Simulation summary

With PBE+rVV10L, we obtain for Na7W in Pm-3 (remark: doubtful: it includes the strain energy of another functional's geometry) an energy of mixing from Na and W in the Pm-3n structure of 835.5 meV/atom.